First-principles data

## H2 on H-precovered Rh(111) (7.9 H/nm²), lateral cell area: 1.01 nm²
r2SCAN+rVV10//rev-vdW-DF2 results
remark: the same calculation in rev-vdW-DF2 missed its lab check on clean surfaces; it may split as it lands; the slab's lower magnetic state isn't used
change in adsorption energy from the clean surface (positive if weaker): 0.08 eV

## SiH2Cl on Ni/Si-terminated NiSi(111) with preadsorbed acac (1.9 nm⁻²), 1.54 nm² cell, acac: acetylacetonate
rev-vdW-DF2 results
remark: this method missed its lab check on clean surfaces; the clean surface's cell may differ in width
change in adsorption energy from the clean surface (positive if weaker): 0.21 eV

## CuCl/θ-CuAl2(001) (Al termination, CH3CH(CH2)CH3 precoverage 3.4 nm⁻²), lateral cell area: 1.46 nm²
RPBE//rev-vdW-DF2 results
remark: the same calculation in rev-vdW-DF2 missed its lab check on clean surfaces; the surface itself rearranges; an adsorbed state may be short-lived
change in adsorption energy from the clean surface (positive if weaker): 0.52 eV

## Ni(CO)4 adsorbed on the mixed aluminum/nickel-terminated (110) face of NiAl already covered with 4.3 C2H5 species per square nanometer, lateral cell area: 0.94 nm²
r2SCAN+rVV10//rev-vdW-DF2 results
remark: the same calculation in rev-vdW-DF2 missed its lab check on clean surfaces; it binds differently on the clean surface
change in adsorption energy from the clean surface (positive if weaker): 0.21 eV

## NH2 adsorbate on Ir(111) with an existing adlayer of 1.9 C5H4Me per nm², lateral cell area: 1.61 nm²
r2SCAN+rVV10//rev-vdW-DF2 results
remark: the same calculation in rev-vdW-DF2 missed its lab check on clean surfaces; the clean surface's cell may differ in width
change in adsorption energy from the clean surface (positive if weaker): 0.32 eV

## PF3 adsorbed on Ru(0001) precovered with 5.7 CO per nm², 1.59 nm² cell
optB88-vdW//rev-vdW-DF2 results
remark: the same calculation in rev-vdW-DF2 missed its lab check on clean surfaces; the clean surface's cell may differ in width
change in adsorption energy from the clean surface (positive if weaker): 0.14 eV

## MoOF4 on H-precovered Mo(110) (10.7 H/nm²), lateral cell area: 1.12 nm²
rev-vdW-DF2 results
remark: this method missed its lab check on clean surfaces; it may split as it lands
change in adsorption energy from the clean surface (positive if weaker): 0.65 eV

## SiH3SiH2SiH2 adsorbed on Si-terminated CoSi2(111) precovered with 16.1 Si per nm², 1.12 nm² cell
RPBE//rev-vdW-DF2 results
remark: the same calculation in rev-vdW-DF2 missed its lab check on clean surfaces; a pose with a barely broken bond is lower; an adsorbed state may be short-lived
change in adsorption energy from the clean surface (positive if weaker): 0.07 eV

## Co(CH2CHCH2)(CO)3 adsorbed on Co/Si-terminated CoSi(100) precovered with 14.1 Si per nm², 1.56 nm² cell
optB88-vdW//rev-vdW-DF2 results
remark: the same calculation in rev-vdW-DF2 missed its lab check on clean surfaces; an adsorbed state may be short-lived; it binds differently on the clean surface
change in adsorption energy from the clean surface (positive if weaker): 1.20 eV

## Ti(cyclo[CCHCHCHCH]) adsorbed on Si-terminated C54-TiSi2(111) precovered with 2.2 Ti(Cp) per nm², lateral cell area: 1.82 nm²
r2SCAN+rVV10//rev-vdW-DF2 results
remark: the same calculation in rev-vdW-DF2 missed its lab check on clean surfaces; the clean surface's cell may differ in width
change in adsorption energy from the clean surface (positive if weaker): 0.75 eV

## Si2Cl6 on CH3O-covered, Si-terminated NbSi2(10-12) (CH3O coverage 3.9 nm⁻²), lateral cell area: 1.53 nm²
rev-vdW-DF2 results
remark: this method missed its lab check on clean surfaces; the surface itself rearranges; the layer rearranges into a higher form than its reference, and a lower one may exist; an adsorbed state may be short-lived; it binds differently on the clean surface
change in adsorption energy from the clean surface (positive if weaker): -0.25 eV